First-principles data

1. α-cristobalite SiO2(101) with 4.9 single silanols per nm², band of the antisymmetric Hf-O stretch of O bonded to C and Hf (one mode per cell) at the reacting site after the step O-Hf(OMe)3* → O-HfH(OMe)2* + H2C=O (earlier: Hf(OMe)4 monomer binds at O-H and loses OMe as MeOH), 1.6 nm² cell: PBEsol (remark: not checked against measurements; another conformer than in r2SCAN+rVV10; the product may have lower forms; less sure, as it couples to atoms that were held; rough, from few k-points) infrared intensity (per cell, summed over both in-plane directions) 210 km/mol
2. W(110), with half a layer of O in threefold hollows (2×1), band of the rock of CH3 bonded to Si (mixed with the antisymmetric Si-C stretch of CH3 bonded to Si; the 2nd highest in wavenumber of 3 such; 2 modes per cell) at the reacting site after the step SiMe3(NMe2) → SiMe3* + NMe2*, 1.1 nm² cell: PBEsol (remark: not checked against measurements; the product may have lower forms) infrared intensity (per cell, field normal to the surface) 2.8 km/mol
3. β-Si3N4(0001) with 6.0 NH2 and 6.0 NH per nm², band of the bend of NH bonded to two Si (2 modes per cell) at the reacting site before the step N-H* + SiHCl3 → N-SiHCl2* + HCl, 1.5 nm² cell: PBEsol (remark: not checked against measurements) infrared intensity (per cell, field normal to the surface) 17 km/mol
4. hydroxylated monoclinic HfO2(-111), with 2.3 terminal OH and 2.3 bridging OH per nm², band of the symmetric Hf-O stretch of OH bonded to two Hf (mixed with the symmetric Hf-O stretch of O bonded to two Hf; 3 modes per cell) at the reacting site before the step (O)2HfCl2* + H2O → (O)2HfCl(OH)* + HCl (earlier: HfCl4 binds at O-H and loses Cl as HCl, then the grafted group loses Cl as HCl to another O-H), 1.3 nm² cell: PBEsol (remark: not checked against measurements; less sure, as it couples to atoms that were held) infrared intensity (per cell, field normal to the surface) 28 km/mol